With PBEsol on HSE06 geometries, we obtain for the Pt_Al defect in wurtzite AlN (No. 186) (charge 0, spin 3/2, about C3v symmetry, nucleus: N with 3 Al at 1.87 Å and 1 Pt at 2.10 Å, 2.1 Å from the atom with the most spin) an isotropic ¹⁴N hyperfine coupling a of 5.41 MHz, an axial ¹⁴N hyperfine coupling b (A∥ = a + 2b) of 2.67 MHz, a quadrupole coupling eQVzz/h of ¹⁴N of 2.48 MHz and a net spin on the atom (in its Voronoi cell) of 0.268 electrons.